DFT results

r2SCAN with HSE06 band edges predicts that an As-for-Si substitution (As_Si) in 8H-SiC (P63mc) (Wyckoff position 2b at (1/3, 2/3, 0.38), growth conditions that minimize the defect formation energy) (remark: further charges may be stable) has an E_form (EF at midgap) of 1.40 eV.